DFT results

r²SCAN+rVV10 gives silver replacing copper (AgCu) in tetragonal CuCdF$_4$ (space group I4/mcm) (1 in 4) (remark: doubtful: it includes the strain energy of another functional's geometry) a substitution energy of 1.79 eV.

SevenNet-0 (machine-learned potential) gives niobium replacing molybdenum (NbMo) in orthorhombic moly disilicide (MoSi$_2$) (space group Fmmm) (under +0.75% of biaxial strain in the (110) plane, 1 in 9) a substitution energy of 0.38 eV.

PBEsol predicts that a neutral sulfur vacancy (VS) in a sheet of stannic sulfide (SnS$_2$) (36-atom cell) has a computed widest gap near the Fermi level of 0.664 eV and a computed gap between filled and empty levels of 0.664 eV.

rSCAN gives MgCu2-type Al$_2$Ca a density of states within about 0.4 eV of the Fermi level of 0.480 states/eV per atom.

PBEsol gives monoclinic Al$_3$GaInAs$_5$ (space group Cm) an electron effective mass of 0.07 m_e.

PBE gives a (100) slab of orthorhombic PdPtGe$_2$ (space group Pmn2$_1$) (5.5 Å film) a surface energy of 1.08 J/m2.

PBEsol predicts that tetragonal scandium orthotantalate (ScTaO$_4$) (space group I$\bar{4}$m2) has a formation energy of -3.27 eV/atom.

PBE gives a neutral Ge vacancy in GeSi2N4 (space group P21/m) (28-atom cell) a computed widest gap near the Fermi level of 2.744 eV and a computed gap between filled and empty levels of 0.000 eV.

optB86b-vdW gives InAl3Ga2N6 (space group Cm) (remark: doubtful: it includes the strain energy of another functional's geometry) an energy of mixing from InGa5N6 and InAl5N6 in the Cm structure of -1.218 meV/atom.

PBE predicts that a (0001) slab of rhombohedral scandium sesquioxide (Sc$_2$O$_3$) (space group R$\bar{3}$c) (7.1 Å film) has an electron affinity of 3.50 eV.

r²SCAN predicts that a (110) slab of marcasite iron ditelluride (11.9 Å film) (remark: doubtful) has a work function of 4.95 eV.

PBEsol predicts that In substituting for Al in MgZnAl4O8 (space group I-4m2) (1 in 8) (remark: doubtful) has a substitution energy of 4.60 eV.

SevenNet-0 (machine-learned potential) gives monoclinic AgNa$_5$K$_2$Se$_4$ (space group Cm) a formation energy of -0.96 eV/atom.

WC predicts that the (001) surface of Sc2InN3 (space group Immm) (19.2 Å film) has an ionization potential of 3.46 eV.

PBEsol gives a (100) slab of tetragonal hafnium(IV) oxide (HfO$_2$) (space group P4$_2$/nmc) (5.3 Å film) a surface energy of 1.91 J/m2.

PBEsol predicts that a (11$\bar{2}$0) slab of trigonal Ga$_2$InP$_2$Sb (space group P3m1) (8.1 Å film) has an ionization potential of 4.87 eV.

PBEsol gives monoclinic AlGa$_2$ScN$_4$ (space group P2/m) a formation energy of -0.90 eV/atom.

PBE+D3(BJ) predicts that trigonal Ga$_4$Se$_3$S (space group P3m1) has a lattice constant a of 3.739 Å and a lattice constant c of 15.72 Å.

PBE gives trigonal Nb$_3$NaK$_2$O$_9$ (space group P3m1) (remark: doubtful) a hole mass (harmonic mean over directions) of 1.671 m_e.

optB88-vdW predicts that a sheet of PdPtSTe (space group R3m) (4 layers) (remark: doubtful) has a work function of 5.63 eV.

HSE06 gives a (100) slab of monoclinic magnesium metagermanate (MgGeO$_3$) (space group C2/m) (18.5 Å film) an electron affinity of 4.60 eV.

HSE06 gives a (110) slab of CsCl-type rubidium bromide (space group Pm$\bar{3}$m) (8.6 Å film) a computed band gap of 4.65 eV. When bulk RbBr (NaCl structure, Fm-3m) is measured, the band gap is 7.2 eV.

PBE gives rhombohedral ZnCd$_3$TeSe$_3$ (space group R3m) an energy of mixing from Cd3ZnTe4 and Cd3ZnSe4 in the P-43m structure of 11.98 meV/atom and a hole mass (harmonic mean over directions) of 0.160 m_e.

PET-OMat-S (machine-learned potential) predicts that Fe2CoPd (space group P4/mmm) has a volume of 12.7 Å³/atom.

MACE-MPA-0 (machine-learned potential) gives alpha-ditantalum carbide (space group P$\bar{3}$m1) a formation energy of -0.64 eV/atom. Measurements on Ta2C (P-3m1) find a formation enthalpy of -47.2 kcal/mol (298 K).

PBE gives the (11-20) surface of delta-WN (space group P-6m2) (10.0 Å film) a work function of 4.45 eV. When WN (phase not stated) is measured, the work function is 5 eV (capacitor top electrode material).

optB86b-vdW predicts that a slab model of the (100) surface of titanium monosilicide (TiSi) (about 7 Å thick) has a work function of 4.06 eV.

LDA gives rhombohedral BiAu$_2$Ag$_3$ (space group R32) a density of states within about 0.4 eV of the Fermi level of 0.281 states/eV per atom and an energy of mixing from Au5Bi and Ag5Bi in the R32 structure of -27.19 meV/atom.

r²SCAN predicts that monoclinic Pt$_5$NiGeSi$_5$ (space group Pm) (remark: doubtful: it includes the strain energy of another functional's geometry) has a formation energy of -0.51 eV/atom.

PET-MAD-S 1.6 (machine-learned potential) gives monoclinic In$_2$GaB$_3$Al$_2$P$_8$ (space group Pm) a volume of 18.0 Å³/atom.

LDA predicts that the (110) surface of TiFe (space group Pm-3m) (12.4 Å film) has a density of states within about 0.2 eV of the Fermi level of 0.724 states/eV per atom.

PBE gives a (0001) slab of trigonal Cd$_2$SrP$_2$ (space group P$\bar{3}$m1) (14.6 Å film) an electron affinity of 3.49 eV.